First-principles data

R-type (parallel) bilayer GaSe sliding from the AbbA BccB state to the AbbA CaaC state, P⊥ = 2 GPa, sites bottom → top, anions uppercase by optB86b-vdW (remark: the same calculation in r2SCAN+rVV10 missed its lab check; sensitive to the choice of valence shells) -> width of a shear stacking boundary according to the Frenkel-Kontorova model 2.83 nm
two MoSSe layers sliding from AbA BcB to AbA CaC stacking, the top one Se-Mo-S and the bottom one S-Mo-Se from below, P⊥ = 2 GPa, sites bottom → top, anions uppercase by optB86b-vdW (remark: the same calculation in r2SCAN+rVV10 missed its lab check; sensitive to the choice of valence shells) -> width of a shear stacking boundary according to the Frenkel-Kontorova model 2.99 nm